DFT results

Crystal & Space group & System & Method & Remark & Trap level E$_t$ − E$_v$ (+2/+1) [eV] & Trap depth E$_c$ − E$_t$ (+2/+1) [eV] \\
\hline
ordered AlSb$_{0.75}$As$_{0.25}$ & No. 215 & Ta replacing Al, alloy with an ordered atomic arrangement & r2SCAN+rVV10 with HSE06 band edges & spin-orbit coupling matters here, and is left out; less sure for a partly filled d or f shell; a charge may not be stable & 0.16 & 1.26 \\